Simulation summary

electron-impact fragmentation of GeH3(NH2) gas into the cation GeH2(NH2)⁺ and the atomic anion H⁻; B2GP-PLYP-D3(BJ)//ωB97X-D3(BJ) (remark: not checked against measurements); thermodynamic threshold energy at 0 K 9.64 eV
gas-phase reaction e + HfHF3 → HfF3 + H⁺ + 2e; B2GP-PLYP-D3(BJ)//ωB97X-D3(BJ) (remark: not checked against measurements); thermodynamic threshold energy at 0 K 16.90 eV
gas-phase SiCl3⁺ formation via e⁻ + CH2(SiCl3)2 → SiCl3CH2 + SiCl3⁺ + 2e⁻, parent molecule: bis(trichlorosilyl)methane; CCSD(T)//ωB97X-D3(BJ) (remark: not checked against measurements); thermodynamic threshold energy at 0 K 11.82 eV
AlF3⁻ production from (AlF3)2(g) by electron attachment with loss of neutral AlF3; CCSD(T)//ωB97X-D3(BJ) (remark: not checked against measurements); thermodynamic threshold energy at 0 K 1.21 eV